DFT (r2SCAN) predicts that HfOs₂Zr (Amm2) has a net magnetic moment μ of 0.00 μB per atom. Boltzmann equation in PET-MAD, on a structure that the potential relaxed and DFT didn't predicts that BeNb₂O₄ (P6₃/mmc) (temperature: 300) has an average phonon thermal conductivity at 300 K from Boltzmann transport with an ML potential of 18.60 W/m·K, a κL along the highest-κL direction (BTE, MLIP, 300 K) of 21.06 W/m·K, a min. principal κL (300 K, BTE, MLIP) of 13.68 W/m·K, a ratio of largest to smallest principal lattice thermal conductivity at 300 K from the phonon Boltzmann equation with a machine-learnt potential of 1.54, an isotropic average of κl at 300 K in the absence of isotopic disorder (MLFF-based Boltzmann transport calculation) of 18.90 W/m·K and an avg. phonon linewidth/frequency (300 K, BTE, ML potential) of 1.74 %. rev-vdW-DF2 gives Mg2Hg2Te3I2 (I-4m2) a theoretical E_gap of 0.66 eV. DFT (r2SCAN) gives the (100) facet of InLiMg₄Si (P4/mmm) a surface formation energy of 0.77 J m⁻². r2SCANh predicts that AgKS (Cmcm) has a static dielectric constant ε0 of 7.3. DFT (r2SCAN) gives the (100) surface of LaAgTi2O6 (Pc) a surface formation energy of 1.15 J m⁻². r2SCAN with the gap of HSE06, with independent particles gives OsPtSb₂TaY (Pmn2₁) an imaginary refractive index k of the film at 365 nm of 2.50 and an optical constant n of the film at a wavelength of 365 nm of 3.91. DFT (r2SCAN) predicts that AuAlO2 (R-3m) (temperature: 300) has a κL along c at 300 K (r2SCAN-BTE) of 34.64 W/m·K.